First-principles data

amorphous Al2O3 with 7.2 OH per nm², reaction Mo(CO)6 → Mo(CO)5* + CO at a full inhibitor layer of butylphosphonic acid (bound by BuPO3H2 + OH* → PC4H10O3* + H2O; 5.4 per nm²), less one molecule per cell,, 1.11 nm² cell, gas at 10 Pa by transition-state theory on HSE06-D3(BJ)//r²SCAN+rVV10 (remark: not checked against measurements; from a constrained structure, not a true saddle; one patch of a glass that a learned potential made; the reference layer relaxed to a lower form; the slab has a lower form; with estimated vibrations) -> log10 of the rate constant from the adsorbed state in s⁻¹ at 250 °C -38.8
amorphous HfO2 surface with an OH density of 6.7 nm⁻², reaction O-H* + Hf(MeCp)2Me2 → O-Hf(MeCp)Me2* + MeCpH (Hf(MeCp)2Me2 = dimethylbis(methylcyclopentadienyl)hafnium) at a full inhibitor layer of (dimethylamino)trimethylsilane (bound by SiMe3(NMe2) + H* → SiC3H9* + C2H7N; 2.5 per nm²), surface cell area 1.19 nm², p = 10 Pa by transition-state theory on HSE06-D3(BJ)//r²SCAN+rVV10 (remark: not checked against measurements; from a constrained structure, not a true saddle; one patch of a glass that a learned potential made; with estimated vibrations) -> log10 of the rate constant from the adsorbed state in s⁻¹ at 250 °C -24.7
amorphous Si3N4 with 4.3 NH2 and 4.3 NH per nm², reaction Mo(CO)6 → Mo(CO)5* + CO at a full inhibitor layer of CF3COOH (bound by CF3COOH + NH2* → C2O2F3* + NH3; 3.4 per nm²), 1.16 nm² cell, gas at 10 Pa by transition-state theory on rev-vdW-DF2//r²SCAN+rVV10 (remark: not checked against measurements; from a constrained structure, not a true saddle; its edge-sharing tetrahedra may be unusually reactive; one patch of a glass that a learned potential made; the slab has a lower form; with estimated vibrations) -> log10 of the rate constant from the adsorbed state in s⁻¹ at 250 °C -6.8
amorphous SiO2 surface with an OH density of 4.1 nm⁻², reaction O-H* + Ru(tmm)(CO)3 → O-Ru(CO)3(tmm·H)* (Ru(tmm)(CO)3 = tricarbonyl(trimethylenemethane)ruthenium) at a full inhibitor layer of trimethoxy(propyl)silane (bound by Si(nPr)(OMe)3 + H* → SiC5H13O2* + CH4O; 2.8 per nm²), surface cell area 1.45 nm², p = 10 Pa by transition-state theory on HSE06-D3(BJ)//r²SCAN+rVV10 (remark: not checked against measurements; an upper limit; from a constrained structure, not a true saddle; one patch of a glass that a learned potential made; the slab has a lower form; the true top may be higher; with estimated vibrations) -> log10 of the rate constant from the adsorbed state in s⁻¹ at 250 °C -10.1